Simulation summary

Task: estimate the r2SCAN result for RbLiSiF6 (P312).
Answer: average electron effective mass 0.66 m0

Q: What does r²SCAN+rVV10 give for monoclinic KGdSiTe4 (P2_1, #4)?
A: The heat of formation is -0.96 eV atom⁻¹.

Q: What does r2SCAN give for rhombohedral La2Mg15Al2 (R-3m, #166)?
A: The electron occupation of the 5d subshell per lanthanum atom is 3.1, the centre of gravity of the occupied La 5d states with respect to the Fermi energy is -1.41 eV, the electron occupation of the 4f subshell per lanthanum atom is 0.1, the centre of gravity of the occupied La 4f states with respect to the Fermi energy is -0.93 eV, the electron occupation of the 3p subshell per aluminum atom is 3.2 and the centre of gravity of the occupied Al 3p states with respect to the Fermi energy is -2.54 eV.

Q: What does r²SCAN+U+rVV10 give for MnUI6 (P-31m)?
A: The average Bader volume of Mn is 13.5 Å3, the average Bader volume of U is 21.5 Å3 and the average Bader volume of I is 48.3 Å3.

Task: estimate the r2SCAN result for SrF (Fddd).
Answer: 400–700 nm absorption cross section per volume of a sphere in water in the small-particle limit 43 μm²/μm³ and 700–1350 nm absorption cross section per volume of a sphere in water in the small-particle limit 21 μm²/μm³

Task: estimate the r2SCAN result for orthorhombic SrIr2Al10 (Cmcm, #63).
Answer: G 83.5 GPa, Young's modulus (Y) 203 GPa, Poisson ratio 0.22, crystallographic density D_x 5.73 g/cm^3, bulk modulus under hydrostatic loading 119 GPa and universal anisotropy factor A_U 0.01

Q: What does r²SCAN+rVV10 give for trigonal CsCaAsI6 (P312, #149)?
A: The electron occupation of the 5p subshell per cesium atom is 6.0, the mean energy of the filled cesium 5p states measured from the valence band edge is -7.25 eV, the electron occupation of the 4s subshell per arsenic atom is 2.0, the mean energy of the filled arsenic 4s states measured from the valence band edge is -9.68 eV, the electron occupation of the 4p subshell per arsenic atom is 2.6 and the electron occupation of the 5p subshell per iodine atom is 5.4.

Q: What does r2SCAN give for Sc3OsZn2 (Cmmm)?
A: The DOS at the Fermi level (SOC included) is 0.39 per eV per atom and the cohesive energy including spin-orbit coupling is 4.27 eV atom⁻¹.

Q: What does r2SCAN give for orthorhombic VPd3Pt2 (Cmmm, #65)?
A: The DOS at the Fermi level (SOC included) is 0.96 per eV per atom.

Q: What does r²SCAN+rVV10 give for monoclinic RbMg2In2Cl7 (C2/m, #12)?
A: The ΔE_hull is 26 meV/atom, the cohesion energy is 3.41 eV atom⁻¹ and the crystallographic density D_x is 3.24 g/cm^3.

Task: estimate the r2SCAN result for Ba2Pd5B4 (C2/m).
Answer: reflectivity (450 nm) 46 %, reflectivity (550 nm) 43 %, reflectivity (633 nm) 43 % and reflectivity (650 nm) 43 %

Q: What does r2SCAN give for rhombohedral Sr6Cr9O2S22 (R-3, #148)?
A: The average partial charge on strontium by Bader partitioning is 1.60 e, the average partial charge on chromium by Bader partitioning is 1.43 e, the average partial charge on oxygen by Bader partitioning is -1.14 e and the average partial charge on sulfur by Bader partitioning is -0.92 e.

Q: What does r2SCAN give for orthorhombic SrPtGeSi (Cmcm, #63)?
A: The CIELAB lightness L* is 70, the CIELAB a* (+ red, − green) is 3, the CIE b* is 0.00 and the metric chroma C*_ab is 3.

Task: estimate the r2SCAN result for tetragonal ScHf2Ga2 (P4/mbm, #127).
Answer: G 73.6 GPa, Young's modulus (Y) 182 GPa, Poisson ratio 0.24, crystallographic density D_x 9.26 g/cm^3, bulk modulus under hydrostatic loading 115 GPa and universal anisotropy factor A_U 0.69

Q: What does r2SCAN give for orthorhombic YWC2 (Pnma, #62)?
A: The average Bader volume of Y is 12.8 Å3, the average Bader volume of W is 13.0 Å3 and the average Bader volume of C is 13.2 Å3.

Task: estimate the r2SCAN result for orthorhombic Y3Ag2Ga9 (Immm, #71).
Answer: average interband ε₂ between 800 and 2500 nm 38

Q: What does r²SCAN with spin–orbit coupling give for monoclinic RbAgCdBr4 (P2_1/m, #11)?
A: The spin splitting ΔE_VB is 0.00 meV, the spin-splitting coefficient α_VB is 0.00 eV Å, the conduction-band spin splitting Δ_c is 0.00 meV and the spin-splitting coefficient α_CB is 0.00 eV Å.

Task: estimate the r2SCAN result for La3Cu4Sn4 (Immm).
Answer: resistivity–mean free path product along the worst axis 46.4 ×10⁻¹⁶ Ω m²

Q: What does r2SCAN give for orthorhombic Ho2Ni3Si5 (Ibam, #72)?
A: The average interband ε₂ between 800 and 2500 nm is 36.

Task: estimate the r2SCAN result for tetragonal CdAu2O4 (I4_1/a, #88).
Answer: energy offset between the first and second valence bands 0.23 eV

Q: What does r2SCAN give for tetragonal La4PdZn3 (P4/mmm, #123)?
A: The compression modulus is 54 GPa.

Q: What does r2SCAN give for MgTiCuIn (P4mm)?
A: The nearest-neighbour Ti–Cu distance is 2.64 Å, the nearest-neighbour Mg–Cu distance is 2.70 Å and the nearest-neighbour Ti–In distance is 3.03 Å.

Q: What does r2SCAN give for tetragonal Mg4Pd5Sn (P4/mmm, #123)?
A: The optical dielectric constant (real part, 633 nm) is -9.9 and the ε″(633 nm) is 7.1.

Task: estimate the r2SCAN result for orthorhombic Sc2Ir5B4 (Fmmm, #69).
Answer: second-order elastic constant C11 487 GPa, second-order elastic constant C12 115 GPa, second-order elastic constant C13 124 GPa, second-order elastic constant C22 367 GPa, second-order elastic constant C23 166 GPa and second-order elastic constant C33 479 GPa